compound & symmetry & functional & remark & result \\
\hline
YPd2Sn2 & I4/mmm & AM05 & doubtful: it includes the strain energy of another functional's geometry & energy of formation -0.64 eV/atom \\
Sr$_{2}$RhMnN & P4/mmm & PBEsol & - & volume 21.6 Å³/atom \\